## rhombohedral Ba₂BiTaO₆, chromium-for-bismuth substitution, 1 in 4
optB88-vdW results
remark: doubtful: it includes the strain energy of another functional's geometry
substitution energy: -1.50 eV

## Ir₂Pt (space group Cmcm, orthorhombic), cobalt-for-platinum substitution, 1 in 12
r2SCAN+rVV10 results
remark: doubtful: it includes the strain energy of another functional's geometry
substitution energy: -0.27 eV

## YBO2Se (space group Cmc21), Cl substituting for O (next to 2 B), 1 in 12
MACE-MPA-0 (machine-learned potential) results
substitution energy: 4.73 eV

## Ga₂AlPSb₂ (space group Cm, monoclinic), arsenic-for-antimony substitution, 1 in 10
r2SCAN+D3(BJ) results
substitution energy: -0.49 eV

## Mo₃Ir (space group Pm-3n, cubic), rhodium-for-iridium substitution, 1 in 8
r2SCAN+SOC results
substitution energy: 0.46 eV

## Au5Sn (space group R32), Be substituting for Au (next to 10 Au and 2 Sn), 1 in 20
r²SCAN results
remark: doubtful: it includes the strain energy of another functional's geometry
substitution energy: 0.44 eV

## USi3 (space group Pm-3m), Lu substituting for U, 1 in 8
TM results
substitution energy: 0.59 eV

## LaPt₄Ni (space group P-31m, trigonal), iridium-for-platinum substitution (6-fold site), 1 in 24
HSE results
substitution energy: 1.04 eV

## Sr2LaCoMnO7 (space group I4mm), N substituting for O (next to 1 Co and 1 Mn), 1 in 28
GGA-PBEsol results
substitution energy: 3.89 eV

## HfZr₂Se₃Te₃, arsenic-for-tellurium substitution (site 3 of 3) in a sheet, 1 in 9
vdW-DF3-opt2 results
remark: doubtful: it includes the strain energy of another functional's geometry
substitution energy: 0.72 eV

## Ti₈GaC₄ (space group C2/m, monoclinic), tantalum-for-titanium substitution (site 2 of 2), 1 in 16
r2SCAN-L results
remark: doubtful: it includes the strain energy of another functional's geometry
substitution energy: 0.23 eV

## TiVMo₂N₄ (space group P3m1, trigonal), tin-for-vanadium substitution, 1 in 4
mBEEF results
remark: doubtful: it includes the strain energy of another functional's geometry
substitution energy: 5.52 eV

## Mg₄Pd₅Cu (space group P4/mmm, tetragonal), platinum-for-palladium substitution (next to 4 Cu, 4 Mg and 6 Pd), 1 in 20
GGA-PBEsol results
substitution energy: -0.11 eV

## YInSe₃ (space group P3m1, trigonal), tellurium-for-selenium substitution (next to 1 In), 1 in 27
rVV10 results
substitution energy: 0.79 eV

## Ti₂Pd₃Te₈Se₂ (space group P3m1, trigonal), zirconium-for-titanium substitution (next to 3 Se and 3 Te), 1 in 6
PET-OMAD-S (machine-learned potential) results
remark: doubtful: it includes the strain energy of another functional's geometry
substitution energy: -0.72 eV

## Rb₃PdF₅ (space group P4/mbm, tetragonal), bromine-for-fluorine substitution (next to 4 Rb), 1 in 20
HSE results
remark: doubtful: it includes the strain energy of another functional's geometry
substitution energy: 1.92 eV

## Sc3Rh2In3 (space group P-62m), Ag substituting for Rh, 1 in 6
r2SCAN+SOC results
remark: doubtful
substitution energy: 1.04 eV

## NbCoB₂ (space group Pnma, orthorhombic), rhodium-for-cobalt substitution, 1 in 8
r²SCAN results
substitution energy: 0.49 eV

## ilmenite CdSnO3 (space group R-3), Ca substituting for Sn, 1 in 8
HSE results
remark: doubtful: it includes the strain energy of another functional's geometry
substitution energy: 2.90 eV

## Ag₂CdGeS₄ (space group Pmn2₁, orthorhombic), gallium-for-silver substitution, 1 in 8
DFT-LDA results
remark: doubtful: it includes the strain energy of another functional's geometry
substitution energy: 0.30 eV

## LaRhAl₅ (space group P4/mmm, tetragonal), zinc-for-aluminum substitution (3-fold site), 1 in 20
PET-MAD-S 1.6 (machine-learned potential) results
substitution energy: 0.43 eV

## Heusler FeCo2Ge (space group Fm-3m), Ti substituting for Co, 1 in 16
r²SCAN results
remark: doubtful
substitution energy: 0.31 eV

## K₂NaFeO₃ (space group Cmme, orthorhombic), fluorine-for-oxygen substitution (next to 1 Fe), 1 in 12
GGA-PBEsol results
substitution energy: -1.04 eV

## Sc₄ZnS₂ (space group P2₁/m, monoclinic), phosphorus-for-sulfur substitution, 1 in 8
HSE results
remark: doubtful: it includes the strain energy of another functional's geometry
substitution energy: 0.78 eV

## Fr2ScAgCl6 (space group I4/mmm), S substituting for Cl, 1 in 18
HSE results
remark: doubtful: it includes the strain energy of another functional's geometry
substitution energy: 3.01 eV

## titanium dioxide-II (space group Pbcn, orthorhombic), potassium-for-titanium substitution, 1 in 8
DFT-LDA results
remark: doubtful: it includes the strain energy of another functional's geometry
substitution energy: 12.19 eV

## InGa2AlAs4 (space group Pmm2), Fe substituting for Ga (site 1 of 2), 1 in 8
HSE results
remark: doubtful: it includes the strain energy of another functional's geometry
substitution energy: 1.34 eV

## KFeSe₂ (space group C2/c, monoclinic), titanium-for-iron substitution, 1 in 8
r²SCAN results
substitution energy: -2.11 eV

## MgLaSc₂Pd₄ (space group R-3m, rhombohedral), hafnium-for-scandium substitution, 1 in 8
r²SCAN results
substitution energy: 0.56 eV

## InGa₆As₇ (space group R3, rhombohedral), bismuth-for-arsenic substitution (site 2 of 3), 1 in 14
OFR2 results
remark: doubtful: it includes the strain energy of another functional's geometry
substitution energy: 1.21 eV

## Sr₃PtPd₈ (space group C2/m, monoclinic), cadmium-for-palladium substitution (7-fold site), 1 in 24
GGA-PBEsol results
substitution energy: -0.23 eV

## La₈AsSe₄S₃ (space group R-3m, rhombohedral), yttrium-for-lanthanum substitution (next to 3 S and 3 Se), 1 in 16
HSE results
substitution energy: 0.53 eV